First-principles data

| Crystal | Functional | Remark | Upper-bound log10 k(p→∞) at 200 °C, with k in s⁻¹ | Upper-bound log10 k(p→∞) at 300 °C, with k in s⁻¹ | Upper-bound log10 k(p→∞) at 400 °C, with k in s⁻¹ |
|---|---|---|---|---|---|
| gas-phase reaction WO2F2 → WO2F + F | a collision-limit estimate on r2SCAN-D4//PBE0-D3(BJ) | not checked against measurements | -47.5 | -36.1 | -28.1 |
| gas-phase reaction Se(OMe)2 → Se(OMe) + OMe | a collision-limit estimate on r2SCAN-D4//PBE0-D3(BJ) | not checked against measurements | -5.5 | -1.3 | 1.7 |
| gas-phase reaction InBr3(OMe2) → InBr3 + Me2O | a collision-limit estimate on CCSD(T)//PBE0-D3(BJ) | not checked against measurements | 7.2 | 9.0 | 10.3 |
| gas-phase reaction ZnH(NEtMe) → ZnH + NEtMe | a collision-limit estimate on ωB97M-V//PBE0-D3(BJ) | not checked against measurements; unsure, as CCSD(T) disagrees | -14.2 | -8.6 | -4.6 |